Calculated properties

Cu3I2Cl in C2/m; DFT-r2SCAN; density 5.09 g/cm³; energy above competing phases 36 meV/atom; cohesive energy 2.89 eV/atom